* amorphous InGaZnO₄ containing an H_i defect, 168-atom supercell, sample 8: r2SCAN (remark: a learned potential made the glass; not checked against measurements) average site energy over all O sites, referenced to the lowest-energy configuration found, q = +1 0.87 eV, std. dev. of E over all O sites, charge state +1 0.38 eV